1. NiSi (nickel silicide) (P6_3/mmc), started as wurtzite: DFT (PBE) density 4.648 g/cm³, mean distance to the nearest neighbour 2.252 Å, lattice constant a 3.987 Å, lattice constant c 4.504 Å, shortest distance from Ni to another atom 2.252 Å [measured: NiSi (B31 (MnP type), Pnma): density 5.86 g/cm³]
2. LaLuY2O6 (lanthanum lutetium yttrium oxide) (Pm), -3% uniaxial strain along [010]: r2SCAN meta-GGA energy relative to the unstrained cell 3.451 meV/atom, uniaxial stress, positive in tension -2.797 GPa
3. trigonal Se (P3_221): r2SCAN+D4 (remark: doubtful: it relaxed to a cell whose proportions differ from the given one's by over 8%) theoretical band gap 1.15 eV [measured: band gap 1.79 eV]
4. HfTiGe2Si2 (F222), -1.2% biaxial strain in the (001) plane: r2SCAN meta-GGA volume 15.6 Å³ per atom
5. ordered Hg0.25Zn0.75S (P3m1), -1.5% biaxial strain in the (0001) plane: DFT (PBE) (remark: doubtful) mean electronic relative permittivity 6.913, long-wavelength refractive index (mean over directions) 2.629
6. InF3 (indium fluoride) (Pm-3m): DFT-LDA mean electron mass 0.40 electron masses
7. SnZnO2 (Aem2): DFT-LDA mean electron mass 0.65 electron masses
8. SrZrPd2Bi2 (R3m), +1% uniaxial strain along [1-100]: PET-OMAD-S (machine-learned potential) volume 24.8 Å³ per atom
9. VWC2 (vanadium tungsten carbide) (Pmm2): WC density of states within about 0.2 eV of the Fermi level 0.752 states/eV per atom, mean Fermi velocity 2.949 10⁵ m/s
10. GaAlPSb (R3m): DFT (PBE) (remark: without LO-TO splitting) top optical phonon 364 cm⁻¹
11. ordered In0.25Ga0.75As (Cc): DFT (PBEsol) density 5.347 g/cm³, mean distance to the nearest neighbour 2.478 Å, lattice constant a 8.158 Å, lattice constant b 14.14 Å, lattice constant c 7.852 Å, β of the conventional cell 121.2 °
12. Hf4CoIr3Sb4 (hafnium cobalt iridium antimonide) (P-43m), -1.5% uniaxial strain along [111]: MACE-MPA-0 (machine-learned potential) energy relative to the unstrained cell 2.494 meV/atom, uniaxial stress, positive in tension -2.583 GPa